{"formula": "Al3As2Sb", "sg": "I-4m2", "xc": "PBE", "formation energy [eV/atom]": -0.35}
{"formula": "RuMoS5", "sg": "I4mm", "xc": "PBE", "formation energy [eV/atom]": 0.13}
{"formula": "AuCu₂Ti", "sg": "F4̄3m", "xc": "SevenNet-0 (machine-learned potential)", "formation energy [eV/atom]": -0.17}
{"formula": "RuIr₂Co₃", "sg": "P3m1", "xc": "LDA", "remark": "doubtful: it includes the strain energy of another functional's geometry", "formation energy [eV/atom]": 0.14}
{"formula": "CuZnO₂", "sg": "P4̄m2", "xc": "PBEsol", "formation energy [eV/atom]": -0.89}
{"formula": "Pb2SeTe", "sg": "P4/mmm", "xc": "MACE-MPA-0 (machine-learned potential)", "formation energy [eV/atom]": -0.47}
{"formula": "Cd₂AlNbS₆", "sg": "R3", "xc": "LAK", "remark": "doubtful: it includes the strain energy of another functional's geometry", "formation energy [eV/atom]": -0.97}
{"formula": "rock-salt tungsten mononitride", "xc": "PBEsol", "formation energy [eV/atom]": 0.12, "expt.": "WN (phase not stated): formation enthalpy -24 kJ/mol"}